At the HSE06 on r2SCAN geometries level, an O atom (bonded to 1 In and 2 Ga; to 2 In and 2 Ga without the defect; 3.35 Å from the defect) at an O vacancy (charge +2; the missing O was bonded to 3 Ga; nearest metals Ga at 1.7 Å, Ga at 2.1 Å, Ga at 2.7 Å, Ga at 2.7 Å and In at 3.3 Å) in a-InGaZnO₄ (cooling rate 3 K/ps) (remark: such values missed their lab check; a learned potential made the glass; includes a lasting rearrangement of the glass) shows a ¹⁷O QCC (C_Q) of 3.67 MHz.